Calculated properties

crystal, case, functional, remark, result
"homogeneous gas-phase reaction of the Sb(N(CH3)2)3 precursor with Si2H6 (silylated product Sb(N(CH3)2)2(SiH3), byproduct SiH3N(CH3)2)", -, r2SCAN-D4 on a saddle from the learned potential OrbMol-v2, not checked against measurements; DFT didn't confirm this saddle, electronic energy of the singlet transition state relative to the separated reactants 97.7 kJ mol⁻¹
the gas-phase reaction HfCpCl3 + Si(OH)3(Si(OH)3) → Hf(Si(OH)3)Cl3 + Si(OH)3(cyclo[CHCHCHCHCH]), "second reactant: a molecular model of an oxygen vacancy, which is an Si-Si bond; surface modeled: silica", PBE0-D3(BJ) on a saddle from the learned potential OrbMol-v2, not checked against measurements; DFT didn't confirm this saddle, "TS electronic energy relative to the isolated reactants (singlet surface, step 1 of 2) 147.5 kJ mol⁻¹; TS electronic energy relative to the isolated reactants (singlet surface, step 2 of 2) 140.1 kJ mol⁻¹"
the gas-phase ligand exchange Ta(CH3)3Cl2 + Zn(C2H5)2 → Ta(C2H5)(CH3)2Cl2 + Zn(C2H5)(CH3), -, ωB97M-V on a saddle from the learned potential OrbMol-v2, not checked against measurements; DFT didn't confirm this saddle, "TS electronic energy relative to the isolated reactants (singlet surface, step 1 of 2) 18.2 kJ mol⁻¹"
gas-phase abstraction reaction of F atoms with Si(OCH3)4 to give Si(OCH2)(OCH3)3 and HF, -, PW6B95-D3(BJ) on a saddle from the learned potential OrbMol-v2, not checked against measurements; DFT didn't confirm this saddle, electronic energy of the doublet transition state relative to the separated reactants -11.4 kJ mol⁻¹
gas-phase abstraction reaction of F atoms with SiH(CH3)3 to give Si(CH3)3 and HF, -, PBE0-D3(BJ) on a saddle from the learned potential OrbMol-v2, not checked against measurements; DFT didn't confirm this saddle, electronic energy of the doublet transition state relative to the separated reactants -8.0 kJ mol⁻¹
gas-phase silylation Pt(CH3)3Cp + SiH4 → Pt(SiH3)(CH3)2Cp + CH4, -, PW6B95-D3(BJ) on a saddle from the learned potential OrbMol-v2, not checked against measurements; DFT didn't confirm this saddle, "TS electronic energy relative to the isolated reactants (singlet surface, step 2 of 2) 114.8 kJ mol⁻¹"
the gas-phase oxidative addition Pt(CH3)2(CO) + Cl2 → Pt(CH3)2Cl2(CO), -, PBE0-D3(BJ) on a saddle from the learned potential OrbMol-v2, not checked against measurements; DFT didn't confirm this saddle, electronic energy of the singlet transition state relative to the separated reactants 10.3 kJ mol⁻¹
the gas-phase ligand exchange Ir(EtCp)(cod) + AlCl3 → Ir(cod)Cl + Al(EtCp)Cl2, "cod: 1,5-cyclooctadiene", ωB97M-V on a saddle from the learned potential OrbMol-v2, not checked against measurements; DFT didn't confirm this saddle, "TS electronic energy relative to the isolated reactants (singlet surface, step 1 of 2) 19.0 kJ mol⁻¹"
gas-phase oxidative addition Ir(EtCp)(CO) + CH4 → IrH(EtCp)(CH3)(CO), -, PBE0-D3(BJ) on a saddle from the learned potential OrbMol-v2, not checked against measurements; DFT didn't confirm this saddle; strong spin-orbit coupling is left out, "TS electronic energy relative to the isolated reactants (singlet surface, step 2 of 2) -65.6 kJ mol⁻¹"
ligand redistribution Al(C2H5)(CH3)2(g) + Zn(C2H5)2(g) → Al(C2H5)2(CH3)(g) + Zn(C2H5)(CH3)(g), -, PW6B95-D3(BJ) on a saddle from the learned potential OrbMol-v2, not checked against measurements; DFT didn't confirm this saddle, electronic energy of the singlet transition state relative to the separated reactants -63.5 kJ mol⁻¹